| compound | system | method | remark | result |
|---|---|---|---|---|
| gaseous SOI2 | name: diiodooxosulfur | binary-encounter-Bethe (BEB) theory on Hartree-Fock orbitals with an ωB97M-V threshold | not checked against measurements | maximum total electron-impact ionization cross section 14.1 Å²; electron energy at the ionization cross section maximum 62 eV |
| gaseous AsHCl2 | name: dichloroarsine | binary-encounter-Bethe (BEB) theory on Hartree-Fock orbitals with an ωB97M-V threshold | not checked against measurements | maximum total electron-impact ionization cross section 10.1 Å²; electron energy at the ionization cross section maximum 67 eV |
| gaseous SiFCl2Br | name: bromodichlorofluorosilane | binary-encounter-Bethe (BEB) theory on Hartree-Fock orbitals with an ωB97M-V threshold | not checked against measurements | maximum total electron-impact ionization cross section 12.3 Å²; electron energy at the ionization cross section maximum 75 eV |
| gaseous Si(nPr)(OMe)2 | name: dimethoxo(propyl)silicon | binary-encounter-Bethe (BEB) theory on Hartree-Fock orbitals with an ωB97M-V threshold | not checked against measurements | maximum total electron-impact ionization cross section 19.3 Å²; electron energy at the ionization cross section maximum 78 eV |
| gaseous CO2 | name: carbon dioxide | binary-encounter-Bethe (BEB) theory on Hartree-Fock orbitals with an ωB97M-V threshold | - | maximum total electron-impact ionization cross section 3.76 Å² |
| gaseous CH2FCF2 | name: 1,1,2-trifluoroethyl radical | binary-encounter-Bethe (BEB) theory on Hartree-Fock orbitals with an ωB97M-V threshold | - | maximum total electron-impact ionization cross section 6.54 Å² |
| gaseous GaMe2(NEtMe) | name: (ethylmethylamido)dimethylgallium | binary-encounter-Bethe (BEB) theory on Hartree-Fock orbitals with an ωB97M-V threshold | not checked against measurements | maximum total electron-impact ionization cross section 19.4 Å²; electron energy at the ionization cross section maximum 75 eV |
| gaseous Ga(OSiH3) | name: (siloxo)gallium | binary-encounter-Bethe (BEB) theory on Hartree-Fock orbitals with an ωB97M-V threshold | not checked against measurements | maximum total electron-impact ionization cross section 8.29 Å²; electron energy at the ionization cross section maximum 74 eV |
| gaseous BF3(NHMe2) | name: (dimethylamine)trifluoroboron | binary-encounter-Bethe (BEB) theory on Hartree-Fock orbitals with an ωB97M-V threshold | not checked against measurements; its ionization threshold is unsure | maximum total electron-impact ionization cross section 11.2 Å²; electron energy at the ionization cross section maximum 101 eV |
| gaseous SnF4(C2H4) | name: (ethylene)tetrafluorotin | binary-encounter-Bethe (BEB) theory on Hartree-Fock orbitals with an ωB97M-V threshold | not checked against measurements | maximum total electron-impact ionization cross section 10.7 Å²; electron energy at the ionization cross section maximum 102 eV |
| gaseous ZnEt2(OH2) | name: aquadiethylzinc | binary-encounter-Bethe (BEB) theory on Hartree-Fock orbitals with an ωB97M-V threshold | not checked against measurements | maximum total electron-impact ionization cross section 16.7 Å²; electron energy at the ionization cross section maximum 78 eV |
| gaseous SnF | name: tin monofluoride | binary-encounter-Bethe (BEB) theory on Hartree-Fock orbitals with an ωB97M-V threshold | - | maximum total electron-impact ionization cross section 5.06 Å² |
| gaseous Ga(PH3) | name: (phosphine)gallium | binary-encounter-Bethe (BEB) theory on Hartree-Fock orbitals with an ωB97M-V threshold | not checked against measurements | maximum total electron-impact ionization cross section 9.52 Å²; electron energy at the ionization cross section maximum 52 eV |
| gaseous Li(O2CH) | name: (formato)lithium | binary-encounter-Bethe (BEB) theory on Hartree-Fock orbitals with an ωB97M-V threshold | not checked against measurements | maximum total electron-impact ionization cross section 6.15 Å²; electron energy at the ionization cross section maximum 90 eV |
| gaseous HNEtMe | name: ethylmethylamine | binary-encounter-Bethe (BEB) theory on Hartree-Fock orbitals with an ωB97M-V threshold | - | maximum total electron-impact ionization cross section 10.8 Å² |
| gaseous Ta(CH2Ph)Cl4 | name: (benzyl)tetrachlorotantalum | binary-encounter-Bethe (BEB) theory on Hartree-Fock orbitals with an ωB97M-V threshold | not checked against measurements; Hartree-Fock's electronic state may differ from DFT's | maximum total electron-impact ionization cross section 30.0 Å²; electron energy at the ionization cross section maximum 74 eV |
| gaseous GeFCl | name: chlorofluorogermylene | binary-encounter-Bethe (BEB) theory on Hartree-Fock orbitals with an ωB97M-V threshold | - | maximum total electron-impact ionization cross section 6.96 Å² |
| gaseous CdF2 | name: cadmium difluoride | binary-encounter-Bethe (BEB) theory on Hartree-Fock orbitals with an ωB97M-V threshold | not checked against measurements | maximum total electron-impact ionization cross section 5.90 Å²; electron energy at the ionization cross section maximum 118 eV |
| gaseous FeCpCl(CO)2 | name: dicarbonylchloro(cyclopentadienyl)iron | binary-encounter-Bethe (BEB) theory on Hartree-Fock orbitals with an ωB97M-V threshold | not checked against measurements; Hartree-Fock's electronic state may differ from DFT's | maximum total electron-impact ionization cross section 21.6 Å²; electron energy at the ionization cross section maximum 84 eV |
| gaseous IrFCl2 | name: dichlorofluoroiridium | binary-encounter-Bethe (BEB) theory on Hartree-Fock orbitals with an ωB97M-V threshold | not checked against measurements; Hartree-Fock's electronic state may differ from DFT's | maximum total electron-impact ionization cross section 11.1 Å²; electron energy at the ionization cross section maximum 84 eV |
| gaseous GaMe2(NMe2) | name: (dimethylamido)dimethylgallium | binary-encounter-Bethe (BEB) theory on Hartree-Fock orbitals with an ωB97M-V threshold | not checked against measurements | maximum total electron-impact ionization cross section 16.9 Å²; electron energy at the ionization cross section maximum 75 eV |
| gaseous acac | name: the neutral radical of the acetylacetonato ligand | binary-encounter-Bethe (BEB) theory on Hartree-Fock orbitals with an ωB97M-V threshold | - | maximum total electron-impact ionization cross section 12.9 Å² |
| gaseous Zr(vinyl)(OMe)3 | name: trimethoxo(vinyl)zirconium | binary-encounter-Bethe (BEB) theory on Hartree-Fock orbitals with an ωB97M-V threshold | not checked against measurements; Hartree-Fock's electronic state may differ from DFT's | maximum total electron-impact ionization cross section 21.6 Å²; electron energy at the ionization cross section maximum 82 eV |
| gaseous TiF4(CO) | name: carbonyltetrafluorotitanium | binary-encounter-Bethe (BEB) theory on Hartree-Fock orbitals with an ωB97M-V threshold | not checked against measurements; its ionization threshold is unsure; Hartree-Fock's electronic state may differ from DFT's | maximum total electron-impact ionization cross section 8.65 Å²; electron energy at the ionization cross section maximum 121 eV |